First-principles data

Na₂H in No. 164 | r2SCAN | mean density of states in a window of roughly ±0.2 eV centred on EF: 0.167 states/eV per atom | average band velocity magnitude at EF: 8.023 10⁵ m/s
Ni₃Cd₃Te₄ in No. 6, -2.4% biaxial strain in the (010) plane | PBEsol | mean density of states in a window of roughly ±0.2 eV centred on EF: 0.487 states/eV per atom | E_strain: 6.674 meV per atom | average in-plane stress (σxx + σyy)/2 (tensile > 0): -2.089 GPa
rock-salt titanium mononitride in No. 225, -1.5% biaxial strain in the (110) plane | r2SCAN | mean density of states in a window of roughly ±0.2 eV centred on EF: 0.393 states/eV per atom | average band velocity magnitude at EF: 7.531 10⁵ m/s
NaCuAs in No. 194, on the lattice of NaAgAs | r2SCAN (remark: doubtful) | mean density of states in a window of roughly ±0.2 eV centred on EF: 0.457 states/eV per atom
Ge₂S₂SeTe in No. 156 | LDA | mean density of states in a window of roughly ±0.2 eV centred on EF: 0.456 states/eV per atom
NiCrO₃ in No. 146, on the lattice of FeCrO3 | PBE | mean density of states in a window of roughly ±0.2 eV centred on EF: 0.974 states/eV per atom | largest on-site spin moment: 2.041 μ_B | degree of spin polarisation around EF: -0.85 %
TiNbCN in P4/mmm | r2SCAN | mean density of states in a window of roughly ±0.2 eV centred on EF: 0.373 states/eV per atom | average band velocity magnitude at EF: 7.378 10⁵ m/s
Pd₂Co₂SeSTe₂ in No. 156 | PBEsol | mean density of states in a window of roughly ±0.2 eV centred on EF: 0.801 states/eV per atom
nickel(II) oxide, free-standing 2D crystal | LDA | mean density of states in a window of roughly ±0.2 eV centred on EF: 0.979 states/eV per atom | degree of spin polarisation around EF: -31.46 % | largest on-site spin moment: 0.715 μ_B
tungsten diphosphide in No. 12, +3% shear strain between [010] and [001] | r2SCAN | mean density of states in a window of roughly ±0.2 eV centred on EF: 0.261 states/eV per atom | E_strain: 3.377 meV per atom | shear stress τ: 2.427 GPa
Cu₃Ni in No. 139 | r2SCAN | mean density of states in a window of roughly ±0.2 eV centred on EF: 0.432 states/eV per atom | average band velocity magnitude at EF: 5.908 10⁵ m/s
titanium(IV) sulfide in No. 164, +1.5% uniaxial strain along [11-20] | PBE+D3(BJ) (remark: doubtful) | mean density of states in a window of roughly ±0.2 eV centred on EF: 0.170 states/eV per atom